Computed values

According to r2SCAN, Pd$_4$GeSi in Pnma, orthorhombic has a rigidity modulus of 50 GPa and a tensile modulus of 136 GPa.